fluorite-type In2Pt was studied in r²SCAN + SOC (remark: not checked against measurements), where its S_F, summed over both spins equals 31.2 Å⁻², its Fermi velocity averaged over the Fermi surface equals 11.7 ×10⁵ m/s and its density of states at the Fermi level equals 0.372 states/(eV atom). A Ga atom (with a share of the trapped electrons; neighbours O at 1.89, 1.94 and 1.97 Å; nearest metal Zn at 2.36 Å; 2.51 Å from the defect) at interstitial H (charge -1; as a hydroxyl; nearest metals Ga at 2.3 Å, Ga at 2.5 Å, Ga at 2.6 Å, Zn at 3.1 Å and Zn at 3.1 Å) in amorphous Ga-Zn mixed oxide with a molar Ga-to-Zn ratio of 1:2 was studied in HSE06 on r²SCAN geometries (remark: such values missed their lab check; a learned potential made the glass; metals trap two of the electrons, and in HSE06 such forms are almost never as stable as charge +1), where its ⁷¹Ga quadrupole coupling C_Q (eQV_zz/h) equals -26.8 MHz and its asymmetry parameter of the nuclear quadrupole interaction equals 0.32. A C atom (bonded to 3 H and C; C-C 1.49 Å) of intact adsorbed acetone on amorphous Al2O3 with 7.2 OH per nm² (coverage 0.90 per nm²) was studied in r²SCAN on r²SCAN+rVV10 geometries (remark: one small patch, and a learned potential made the glass; the surface is metastable, as it has a lower form), where its Q_Bader of C (ground state) equals -0.04 e, its final-state Bader charge of C, including the core-hole charge equals -1.12 e and its Bader electrons gained by the adsorbate upon core-hole creation (overestimates the charge transfer) equals 0.13. a pair of neutral Kr and Os atoms in vacuum (lowest electronic state found, head-on collision, by centre-of-mass energy) was studied in scalar-relativistic CCSD(T) (remark: not checked against measurements), where its distance of closest approach at 300 eV equals 0.939 Å, its distance of closest approach at 1000 eV equals 0.692 Å and its distance of closest approach at 3000 eV equals 0.510 Å. The ligand transfer F* + AlCl(CH3)2 → Cl* + AlF(CH3)2, which hands Cl to a top Si atom (originally bonded to 3 O and 1 F) on a-SiO2 surface, F surface density 4.1 nm⁻² (1.45 nm² cell) was studied in r²SCAN+rVV10 (remark: one patch of a glass that a learned potential made), where its zero-point energy correction to the activation barrier, relative to the adsorbed state equals -0.01 eV, its zero-point energy correction to the transition-state energy, relative to the separated reactants equals 0.02 eV, its ΔZPE_ads (before reaction) equals 0.03 eV and its zero-point contribution to the reaction energy with reactants and products both at infinite separation equals -0.02 eV. Within LAK on r²SCAN geometries, an H on metal at an O vacancy holding two H (charge +2) in non-crystalline In–Ga–Zn oxide with [In]:[Ga]:[Zn] = 5:1:6 (remark: such values missed their lab check, which had only other elements; a learned potential made the glass; some sites include a lasting rearrangement of the glass) is found to have a ²H C_Q magnitude (mean of 4 sites) of 0.068 MHz, a smallest ²H NMR quadrupolar coupling magnitude C_Q in a set of 4 sites of 0.055 MHz, an unsigned quadrupolar coupling C_Q of the ²H nucleus, greatest value among 4 sites of 0.088 MHz and a 1σ spread in the magnitude of C_Q(²H) across 4 sites of 0.015 MHz. The reaction N2H4(g) → N2H3* + H* (dissociative adsorption; N2H3 goes to the Ga atom and H to the N atom) at two bonded surface atoms (bare Ga and bare N) on GaN(11-20) (clean surface) (1.14 nm² cell) was studied in transition-state theory on HSE06-D3(BJ)//r²SCAN+rVV10 (remark: r2SCAN+rVV10 missed its lab check on barriers), where its log10 of the reaction rate per free site (s⁻¹) from the gas phase at 1 Torr and 700 °C equals 4.0, its log10 of the reaction rate per free site (s⁻¹) from the gas phase at 1 Torr and 900 °C equals 3.7, its log10 of the reaction rate per free site (s⁻¹) from the gas phase at 1 Torr and 1100 °C equals 3.6, its base-10 log of the elementary-step rate constant, in s⁻¹, from the adsorbed initial state at 700 °C equals 6.2, its base-10 log of the elementary-step rate constant, in s⁻¹, from the adsorbed initial state at 900 °C equals 7.6 and its base-10 log of the elementary-step rate constant, in s⁻¹, from the adsorbed initial state at 1100 °C equals 8.6. Within ωB97M-V//ωB97X-D3(BJ), gaseous TiEtCl3 (name: trichloro(ethyl)titanium) is found to have a change in cation energy upon geometry optimization from the neutral structure of -0.78 eV and an E(anion, optimized) − E(anion, neutral geometry) of -0.51 eV.